Calculations on CaMgRuH<sub>6</sub> (calcium magnesium ruthenium hydride) (F-43m) with GW (G0W0@r2SCAN) yield a calculated widest gap in the density of states around E<sub>F</sub> of 4.226 eV and a calculated electronic gap between occupied and empty levels of 4.226 eV.

With r2SCAN+rVV10, we obtain for Cd<sub>4</sub>Mg<sub>2</sub>S<sub>3</sub>Se<sub>3</sub> (P3m1) a calculated widest gap in the density of states around E<sub>F</sub> of 1.518 eV and a calculated electronic gap between occupied and empty levels of 1.518 eV.

With DD-r2SCANH, we obtain for neutral H in an interstitial position (H<sub>i</sub>) in silver bismuth tungstate (C2/m) (24-atom supercell) (remark: doubtful) a calculated widest gap in the density of states around E<sub>F</sub> of 2.345 eV.

With HSE06 hybrid DFT, we obtain for Sn incorporated on the Pb sublattice (SnPb) (site 4 of 4) in Pb<sub>7</sub>STe<sub>6</sub> (C2/m) (1 out of 21) a calculated widest gap in the density of states around E<sub>F</sub> of 0.958 eV and a calculated electronic gap between occupied and empty levels of 0.958 eV.

With evGW0@PBEsol, we obtain for a neutral Sr-on-Pb antisite in SrPb2Te3 (P-3m1) (24-atom cell) a calculated widest gap in the density of states around E<sub>F</sub> of 1.916 eV and a calculated electronic gap between occupied and empty levels of 1.916 eV.

Calculations on S incorporated on the At sublattice (SAt) in AtCa<sub>2</sub>Sb (R-3m) (1 out of 7) with GGA-PBEsol yield a calculated widest gap in the density of states around E<sub>F</sub> of 0.810 eV and a calculated electronic gap between occupied and empty levels of 0.000 eV.

Calculations on a neutral Ni vacancy (VNi) in Hf-Zr-Ni-Bi compound HfZr<sub>2</sub>Ni<sub>4</sub>Bi<sub>4</sub> (Fmm2) (33-atom supercell) with HISS yield a calculated widest gap in the density of states around E<sub>F</sub> of 0.389 eV and a calculated electronic gap between occupied and empty levels of 0.389 eV.

Calculations on a neutral Mn vacancy (VMn) in Cl<sub>4</sub>Cs<sub>2</sub>F<sub>2</sub>Mn (I4/mmm) (36-atom supercell) with HSE06 hybrid DFT (remark: doubtful: the cell's symmetry or starting geometry may have kept it from a lower structure) yield a calculated widest gap in the density of states around E<sub>F</sub> of 0.611 eV and a calculated electronic gap between occupied and empty levels of 0.000 eV.